{"formula": "Ba3SrGa3Al3O12Te", "sg": "R3c, No. 161", "xc": "r²SCAN", "computed band gap [eV]": 2.8}
{"formula": "GaPHI", "sg": "P3m1", "xc": "r2SCAN+rVV10", "shear modulus [GPa]": 18, "Young's modulus [GPa]": 44}